First-principles data

compound  functional  result
Ru(11-22) GB with O_i at site 1  r2SCAN (our DFT code, on a learned potential's structure, mesh ang: 32)  segregation energy per defect -0.23 eV; boundary energy γ 0.64 J/m2
a Σ3(112) grain boundary in Mo with its tight atom taken out, in a 4-fold cell  r2SCAN (our DFT code, on a learned potential's structure, mesh ang: 32)  segregation energy per defect -0.502 eV; boundary energy γ 1.538 J/m2
Mo Σ3(112) grain boundary with S substituted at the loose site  r2SCAN (our DFT code, on a learned potential's structure, mesh ang: 32)  segregation energy per defect -1.21 eV; boundary energy γ -0.88 J/m2
Ru (10-11) GB with interstitial C (site 3, 2× supercell)  r2SCAN (our DFT code, on a learned potential's structure, cutoff ev: 500, grain ang: 22, mesh ang: 48, relaxed ang: 10)  segregation energy per defect -0.29 eV; boundary energy γ 0.43 J/m2
O-segregated Σ5(310) boundary in Mo (interstitial position 1)  r2SCAN (VASP, on a learned potential's structure, cutoff ev: 450, mesh ang: 32, semicore: True)  segregation energy per defect -1.78 eV
S-doped Cu Σ5(310) GB (interstitial site 1 + loose-site substitution)  PET-MAD (a learned potential)  segregation energy per defect -0.95 eV; grain boundary expansion 1.94 Å
a (10-11) grain boundary in Ru with C in hole 1 and O in hole 3  r2SCAN (VASP, on a learned potential's structure, cutoff ev: 450, mesh ang: 32, semicore: True)  segregation energy per defect -0.85 eV; boundary energy γ -1.46 J/m2
Ru(10-13) GB with S_i at site 1  r2SCAN (our DFT code, on a learned potential's structure, coarse mesh)  segregation energy per defect -0.82 eV